First-principles data

When hydrogen interstitial (H_i) in a-In-Ga-Zn-O with In:Ga:Zn = 3:1:2 (model 3 (168 atoms/cell)) is calculated with HSE06 + transition-state theory with r²SCAN prefactors (remark: a learned potential made the glass; the activation energy is too high, to judge by measurements; corrected for the glass's own relaxation), the activation energy of the defect's diffusivity (charge +1, 100 to 400 °C) is 1.28 eV and the log10 of the diffusivity's Arrhenius prefactor in cm²/s (charge +1, 100 to 400 °C) is -1.7. We ran r²SCAN with HSE06 band edges on niobium incorporated on the carbon sublattice in 3C-CSi (F-43m) (atoms exchanged with reservoirs of the pure elements) (remark: not converged with the cell's size; not checked against measurements) and found that its formation energy with Fermi level in mid gap is 7.59 eV and its most stable charge with Fermi level in mid gap is 1 e. We ran DFT-HSE06 on an iron interstitial in GaInO4Zn (R3m) (ordered model, q = +3, spin moment 5 μB) and found that its on-site force constant of Fe (softest direction) is 12.9 eV/Å², its on-site force constant of Fe (intermediate direction) is 15.6 eV/Å² and its on-site force constant of Fe (stiffest direction) is 15.9 eV/Å². When Pca2₁ HfO2 with 3.12% Mg on cation sites, compensated by vacancies on 1.56% of O sites (on a (001) polar-phase template at -3% epitaxial strain, in its own energetically favored orientation, one Hf31MgO63 quasirandom configuration) is calculated with r²SCAN+rVV10, the mean Bader charge of Mg is 1.76 e, the mean Bader charge of Hf is 2.72 e and the mean Bader charge of O is -1.37 e. We ran DFT (LDA) on ZnO in the B4 (wurtzite) structure ((0001)-oriented film, +3% biaxial strain) (remark: not checked against measurements) and found that its longitudinal sound speed along c at open circuit is 5.98 km/s. We ran ωB97M-V//ωB97X-D3(BJ) on cleavage of free SbH2(NCO)⁺ into SbH(NCO) and H with the charge retained on the H fragment (remark: not checked against measurements) and found that its dissociation energy at 0 K is 6.72 eV. When a 4-layer stack of GaSe in AbbA BccB CaaC AbbA stacking (anion positions in capital letters, lowest atomic plane first) is calculated with HSE06 on r²SCAN+rVV10 geometries (remark: not checked against measurements), the mean electrostatic potential at layer 2's atoms minus layer 1's (from the bottom) is -7.4 mV, the mean electrostatic potential at layer 3's atoms minus layer 2's (from the bottom) is -15.6 mV and the mean electrostatic potential at layer 4's atoms minus layer 3's (from the bottom) is -23.8 mV. We ran DFT-PBEsol on the band of the antisymmetric deformation of CH3 bonded to Ru and Si (mixed with the antisymmetric deformation of CH3 bonded to Si; the higher in wavenumber of 2 such; 2 modes per cell) at the reacting site before the step Cl* + SiMe3* → SiMe3Cl (earlier: SiMe3Cl dissociates at its bond to Cl) on bare Ru(0001) (1.0 nm² cell) (remark: such values missed their lab check in r2SCAN+rVV10) and found that its harmonic wavenumber (intensity-weighted mean) is 1365 cm-1. When an In atom (bonded to 5 O at 2.05 to 2.17 Å) in indium zinc oxide (amorphous, 1 In per 1 Zn) (pristine, quenched model 2) is calculated with LAK on r²SCAN geometries (remark: such values missed their lab check, which had only other elements; a learned potential made the glass), the quadrupole coupling C_Q of ¹¹⁵In is 174 MHz. We ran B2GP-PLYP-D3(BJ)//ωB97X-D3(BJ) on the gas-phase ion-pair formation e⁻ + InCl3(NCMe) → InCl2(NCMe)⁺ + Cl⁻ + e⁻ (NCMe: acetonitrile) (remark: not checked against measurements) and found that its thermochemical threshold energy at 0 K is 7.09 eV. When the reaction HfCp(NMe2)3 → Hf(C5H5)(NMe2)2* + NMe2* (HfCp(NMe2)3 = (cyclopentadienyl)tris(dimethylamido)hafnium) on bare Mo(110) (1.12 nm² cell) is calculated with RPBE//r²SCAN+rVV10 (remark: r2SCAN+rVV10 missed its lab check on barriers; crowded by its periodic images), the activation barrier (from the adsorbed state) is 0.66 eV and the transition-state energy (relative to the separated reactants) is 1.02 eV. We ran r²SCAN-D4//ωB97X-D3(BJ) on the gas-phase dissociative ionization e⁻ + HfCp(OMe)2 → Hf(OMe)2 + Cp⁺ + 2 e⁻ (remark: not checked against measurements) and found that its thermochemical threshold energy at 0 K is 12.71 eV. When the gas-phase reaction CH3CH2CH2N(CH3)CH3 → CH3CH2CH2 + N(CH3)2 is calculated with a collision-limit estimate on ωB97M(2)//PBE0-D3(BJ) with Lindemann falloff (remark: not checked against measurements), the log10 of an upper bound on the rate constant in s⁻¹ (300 °C, in 100 Pa of N2) is -9.8. We ran PBEsol ΔSCF on r²SCAN+rVV10 geometries on a surface O atom (bonded to 2 Al, and to Al of the adsorbate; accepting an H bond from O; 1.3 Å below the adsorbate-free surface's top heavy atom) beside reacted Al(NMe2)3 (turned into C6H19AlN3 (with H from the slab, on Al and O)) on non-crystalline Al2O3 carrying 7.2 OH per nm² of surface (adsorbed at an areal density of 0.90/nm²) (remark: its lab check passed, but had no case like this; one small patch, and a learned potential made the glass; the surface is metastable, as it has a lower form; other products may be lower) and found that its core-level O 1s binding energy (from the vacuum level of the adsorbate-free surface, calibrated to one measured line) is 536.22 eV and its core-level O 1s binding-energy shift (relative to the substrate's own line) is 0.18 eV. We ran LAK on r²SCAN geometries on an O atom (bonded to 3 In and 1 Ga; 2.48 Å from the defect) at an O vacancy holding two H (charge +2; as one H on metal and a hydroxyl; the missing O was bonded to 3 In; nearest metals In at 1.9 Å, In at 2.1 Å, In at 2.3 Å, In at 3.1 Å and Ga at 3.3 Å) in a-InGaZnO (In:Ga:Zn = 2:1:1) (remark: such values missed their lab check; a learned potential made the glass; the sign means little, as η is near 1) and found that its quadrupole coupling C_Q of ¹⁷O is 1.50 MHz. When the reaction N-H* + Hf(OiPr)4 → N-Hf(OiPr)3* + iPrOH (Hf(OiPr)4 = tetraisopropoxohafnium) on a-Si3N4 with 4.3 NH2/nm² and 4.3 NH/nm² (at a gas pressure of 10 Pa, in a 2.33 nm² simulation cell) is calculated with transition-state theory on r²SCAN+rVV10 (remark: this method missed its lab check on sticking probabilities; its edge-sharing tetrahedra may be unusually reactive; one patch of a glass that a learned potential made; the slab has a lower form), the log10 of the net rate per site in s⁻¹, ignoring competing reactions (150 °C) is 3.1, the log10 of the net rate per site in s⁻¹, ignoring competing reactions (250 °C) is 4.0, the log10 of the net rate per site in s⁻¹, ignoring competing reactions (350 °C) is 3.5 and the log10 of the net rate per site in s⁻¹, ignoring competing reactions (450 °C) is 2.3. We ran ωB97M-V/C-PCM//B3LYP-D4 on the HF-induced splitting of the Si–N bond in a water-solvated silicon nitride cluster (Si(NH2)2F-NHSiH3) (associative alternative to the lowest reaction path identified, at 1 M etchant with 6 more explicit waters) (remark: this method missed its lab check; ωB97M-V's Si-N barriers are far below those from measured etch rates) and found that its Gibbs energy barrier at 25 °C (largest rise from the reactants or any minimum reached first) is 57.8 kJ/mol. We ran CCSD(T)//ωB97X-D3(BJ) on the H⁻ + HfHCl2⁺ ion-pair channel of gas-phase HfH2Cl2 under electron impact (remark: not checked against measurements) and found that its thermochemical threshold energy at 0 K is 10.16 eV. When gaseous NH⁻ (doublet, anion of: imidogen) is calculated with ωB97X-D3(BJ), the Hirshfeld charge on the N atom is -0.93 e, the Hirshfeld charge on the H atom is -0.07 e, the Hirshfeld spin population on the N atom is 0.95 and the Hirshfeld spin population on the H atom is 0.05. When the gas-phase reaction NiCl2(thf) → NiCl2 + THF (thf: tetrahydrofuran) is calculated with a collision-limit estimate on r²SCAN-D4//PBE0-D3(BJ) (remark: not checked against measurements), the log10 of an upper bound on the high-pressure rate constant in s⁻¹ (200 °C) is 6.7, the log10 of an upper bound on the high-pressure rate constant in s⁻¹ (300 °C) is 8.5 and the log10 of an upper bound on the high-pressure rate constant in s⁻¹ (400 °C) is 9.8. We ran rev-vdW-DF2 on the reaction Ta((CH3)3CN)(N(CH3)2)2(NH)* → Ta((CH3)3CN)(N(CH3)2)2N* + H* on N-terminated ε-TaN(10-11) (remark: this method missed its lab check) and found that its activation barrier from the adsorbed reactant is 0.85 eV. When oxygen vacancy with 2 incorporated hydrogen atoms near the interface of amorphous SiO2 on amorphous InGaZnO4 (3.3 Å into the a-InGaZnO4 from interface 1) is calculated with HISS (remark: one site in one model; includes a wider rearrangement of the stack; a lower structure may be missing; the passivant doesn't stay bonded at the defect; an unsure charge correction; not checked against measurements), the binding energy (positive if bound) relative to 2 free H atoms (Fermi level at the VBM of amorphous InGaZnO4) is 11.56 eV and the binding energy (positive if bound) relative to 2 free H atoms (Fermi level at mid-gap of amorphous InGaZnO4) is 8.01 eV. We ran ωB97X-D3(BJ) on the TS of the ligand exchange Ni(CH2CHCH2)2(g) + SiH2Cl2(g) → Ni(CH2CHCH2)Cl(g) + SiH2ClCH2CHCH2(g) (on the singlet potential energy surface) and found that its magnitude of the imaginary frequency is 50 cm-1, its Ni-Si distance (additional bond between the two reactants) is 2.29 Å, its Ni-Si Mayer bond order (additional bond between the two reactants) is 0.55 and its total Hirshfeld charge on the first reactant's atoms is 0.32 e. When the first intermediate in the aqueous cleavage of the Al-O bond of Al(OH)2(H2O)-OSi(OH)3 (a cluster model of a silicate of Al) by H3PO4 (3 further explicit waters, etchant at 1 mol/L, a path on which the metal first binds the new group; at this point: with the bond whole and a new group other than water on the metal) is calculated with B3LYP-D4/C-PCM, the Al-O distance (bond to the leaving group) is 1.742 Å. We ran r²SCAN+rVV10 on an F atom (bonded to Mo, and to Al of the surface; F-Mo 2.09 Å, F-surface Al 1.85 Å; one of 2 alike) of intact adsorbed MoF6 on bare RuAl (110) substrate (adsorbed at an areal density of 1.00/nm²) (remark: partly dissociated, with a bond stretched by over 18%; at best metastable, as a reacted form is lower) and found that its height above the adsorbate-free surface's top heavy atom is 1.9 Å. When the reaction [C4H9S]* + Ru(tmm)(CO)3 → [C4H9S]Ru(tmm)(CO)2* + CO (Ru(tmm)(CO)3 = tricarbonyl(trimethylenemethane)ruthenium) at a full inhibitor layer of butanethiol (bound by BuSH + OH* → C4H9S* + H2O; 5.6 per nm²) on Cu native-oxide surrogate, Cu2O(100) with 5.6 bridging OH per square nanometer (at a gas pressure of 10 Pa, in a 1.43 nm² simulation cell) is calculated with transition-state theory on rev-vdW-DF2//r²SCAN+rVV10 (remark: not checked against measurements; from a constrained structure, not a true saddle; with estimated vibrations), the Arrhenius activation energy of the reaction from the adsorbed state (250 °C) is 6.47 eV, the log10 of the rate constant of the reaction from the adsorbed state in s⁻¹ (250 °C) is -49.4 and the log10 of the reaction probability per collision (250 °C) is -65.0. When the step in which adsorbed TiNF2 and adsorbed H react to give adsorbed TiNF and adsorbed HF on N/Ti-terminated TiN(100) is calculated with harmonic transition-state theory on RPBE//rev-vdW-DF2 (remark: freeing the products takes more than this barrier; a reactant or product has no intact minimum), the log10 of the forward rate constant in s⁻¹ (200 °C, per site at unit coverages) is -8.8, the log10 of the forward rate constant in s⁻¹ (300 °C, per site at unit coverages) is -4.9 and the log10 of the forward rate constant in s⁻¹ (400 °C, per site at unit coverages) is -2.1. We ran DFT-PBEsol on monoclinic HfO2 (P21/c) (polar-phase (001) in-plane lattice, ε∥ = -2%, this phase in its lowest-energy epitaxial orientation) (remark: not checked against measurements) and found that its shortest edge of the pseudocubic cell is 4.917 Å, its middle edge of the pseudocubic cell is 5.124 Å and its longest edge of the pseudocubic cell is 5.345 Å. We ran transition-state theory on r²SCAN+rVV10 on the reaction HfCp2Cl2 → Hf(C5H5)2Cl* + Cl* (HfCp2Cl2 = dichlorobis(cyclopentadienyl)hafnium) at a full inhibitor layer of acetic acid (bound by AcOH → C2H3O2* + ½ H2; 7.4 per nm²), less one molecule per cell, on bare W(110) (1.48 nm² cell, gas at 10 Pa) (remark: not checked against measurements; a product has no bond to the surface, and might desorb; from a constrained structure, not a true saddle; the inhibitors move aside, over an unknown barrier; the product can fall back, so it assumes a further step that takes 1 s; with estimated vibrations) and found that its log10 of the net rate per site in s⁻¹, ignoring competing reactions (150 °C) is -18.8, its log10 of the net rate per site in s⁻¹, ignoring competing reactions (250 °C) is -17.9 and its log10 of the net rate per site in s⁻¹, ignoring competing reactions (350 °C) is -17.4. We ran binary-encounter-Bethe (BEB) theory on Hartree-Fock orbitals with an ωB97M-V threshold on gaseous c-C5H10 (name: cyclopentane) (remark: not checked against measurements) and found that its electron energy at the peak of the ionization cross section is 75 eV. When Al9Ni2Sr (P6/mmm) (crystal structure from r2SCAN) is calculated with DFT-r2SCAN, the product ρλ of resistivity and mean free path (constant mean free path, along a) is 21.1 ×10⁻¹⁶ Ω m², the product ρλ of resistivity and mean free path (constant mean free path, along c) is 15.7 ×10⁻¹⁶ Ω m² and the product ρλ of resistivity and mean free path (constant mean free path, from the conductivity's mean over directions) is 19.0 ×10⁻¹⁶ Ω m². When an isolated Sr⁰–Nb⁰ atom pair (lowest unrestricted SCF solution located) is calculated with scalar-relativistic Hartree-Fock (remark: unlike r2SCAN's), the net number of unpaired spins (1.1 Å apart) is 3, the net number of unpaired spins (1.5 Å apart) is 5, the net number of unpaired spins (1.6 Å apart) is 5 and the net number of unpaired spins (1.8 Å apart) is 5.